When HfNbO4 (hafnium niobium oxide) [#7] is calculated with PBEsol, the average nearest-neighbor distance at the 7-coordinate Nb site is 2.099 angstrom.